1. periclase (magnesium oxide), Sc(Mg)-Vac(O) pair, charge +1, atom: Sc with 5 O at 2.10 Å, part of the defect: PBEsol ΔSCF on r2SCAN geometries (remark: such values missed their lab check, which had only other elements) ΔE_B(Sc 2p) relative to Sc_Mg (q = +1) -0.64 eV
2. bixbyite scandium oxide, Vac(O)-H(i) pair, charge -1, atom: Sc with 1 H at 2.01 Å and 5 O at 2.08 to 2.23 Å, 2.0 Å from the defect: HSE06 ΔSCF on r2SCAN geometries (remark: such values missed their lab check, which had only other elements) Sc 2p binding energy shift with respect to the corresponding site in the pristine bulk -2.19 eV, ΔE_B(Sc 2p) relative to the perfect-crystal Sc site average -2.22 eV
3. m-zirconia, Sc(Zr)-Ta(Zr) pair, charge 0, atom: Sc with 7 O at 2.06 to 2.39 Å, part of the defect: HSE06 ΔSCF on r2SCAN geometries (remark: such values missed their lab check, which had only other elements) ΔE_B(Sc 2p) relative to Sc_Zr (q = -1) 0.26 eV
4. HZO [Pc], N(O)-Sc(Hf) pair, polar orthorhombic phase, Hf and Zr in alternate (001) planes, charge +2, on the O site with 2 Hf at 2.04 to 2.13 Å and 1 Zr at 2.17 Å, atom: Sc with 6 O at 2.01 to 2.25 Å and 1 N at 2.09 Å, part of the defect: HSE06 ΔSCF on r2SCAN geometries (remark: such values missed their lab check, which had only other elements) ΔE_B(Sc 2p) relative to Sc_Hf (q = -1) -0.35 eV